Simulation summary

N1 O1 Ti2 (space group P4/mmm, #123) by r²SCAN (remark: the magnetic order is undecided) → largest site-resolved magnetic moment 0.33 μ_B, saturation magnetisation μ_0M_s 0.00 T, magnitude of the spin polarization at the Fermi level 0.00 %, FM stabilisation energy against the most favourable competing order -2 meV per magnetic atom
La4 Mg1 Mo2 O12 (space group C2/m, #12) by r²SCAN+U → shear modulus μ 46 GPa, Young's modulus 124 GPa